Simulation summary

We ran r2SCAN meta-GGA on neutral lithium at an interstitial site in CeC3O6H3 [R3m] (supercell size: 26 atoms) and found that its DOS near E_F (about ±0.4 eV) is 0.224 states/eV per atom, its spin polarisation of the electronic states near the Fermi level is 85.95 %, its net spin magnetic moment per cell is 3 μB and its largest on-site spin moment is 1.092 μB.
When InGa3Se4 [P2/m] is calculated with r2SCAN+D3(BJ), the m_h* (harmonic average over directions) is 0.294 m_0.
When the (100) MgInAl surface [P4/nmm] (slab thickness = 7.7 Å) is calculated with HSE06 hybrid DFT, the theoretical E_g is 0.00 eV.
When the (110) ScAg4 surface [I4/m] (slab thickness = 13.8 Å) is calculated with DFT (PBEsol), the theoretical E_g is 0.00 eV.
When In2AlP2Sb [Cm] is calculated with LAK, the theoretical E_g is 1.47 eV.
When Al3InSe4 [Cm] is calculated with rev-vdW-DF2, the volume is 26.2 Å3/atom.
When a neutral antimony vacancy (site 3 of 3) in AgSn2Sb3 [Cc] (supercell size: 36 atoms) is calculated with HISS, the DOS near E_F (about ±0.4 eV) is 0.155 states/eV per atom.
We ran HSE06 hybrid DFT on IrCoGa2 [P4/mmm] (remark: doubtful: it includes the strain energy of another functional's geometry) and found that its heat of formation is -0.42 eV atom⁻¹.
When Cd5S4Se [R-3m] is calculated with MACE-MPA-0 (machine-learned potential), the compression modulus is 68 GPa.
We ran r2SCAN+rVV10 on a sheet of CaMnCl6 [C2] (2 layers) and found that its cleaving energy is 0.18 J/m².
When a chlorine-for-oxygen substitution (5-fold site) in orthorhombic CaVO3 [Pnma] (4.17% Cl doping) is calculated with r2SCAN meta-GGA, the DOS near E_F (about ±0.4 eV) is 0.214 states/eV per atom, the spin polarisation of the electronic states near the Fermi level is 97.10 %, the net spin magnetic moment per cell is 9 μB and the largest on-site spin moment is 1.020 μB.
When the (001) Ag4Cu surface [Cmcm] (slab thickness = 8.0 Å) is calculated with r2SCAN meta-GGA (remark: doubtful: the k-mesh, or the interpolation on it, may be too coarse), the DOS near E_F (about ±0.2 eV) is 0.290 states/eV per atom.